According to r²SCAN, NiAs-type BaO (P63/mmc, no. 194) has a calculated Eg^dir of 2.854 eV. Experiment gives BaO (NaCl type, Fm-3m) a smallest direct gap of 3.98 eV (single crystal, 2 K, direct gap at X point).